First-principles data

NaCaLuH₆ (space group P6̄, No. 174) | PBEsol (remark: doubtful) | effective mass of electrons 1.05 m_e
Cd₄HgSTe₄ (space group Cm, No. 8) | r²SCAN | effective mass of electrons 0.07 m_e
Ba₂HgSe₂F₂ (space group P4̄m2, No. 115) | PBEsol | effective mass of electrons 0.27 m_e
KSnAs (space group P6₃mc, No. 186), -1% (101̄0) biaxial strain | SCAN | effective mass of electrons 0.10 m_e
MgSnSb₂O₈ (space group C2/m, No. 12) | r²SCAN | effective mass of electrons 0.32 m_e
C₁₀H₆O₆ (space group C2/c, No. 15), P = 6 GPa | LDA | effective mass of electrons 2.03 m_e
YBO₂Se (space group Cmc2₁, No. 36) | HSE06 | effective mass of electrons 1.52 m_e
orthorhombic germanium monoselenide, uniaxial strain ∥ [010]: +1.5%, transverse dimensions constant | TM | effective mass of electrons 0.27 m_e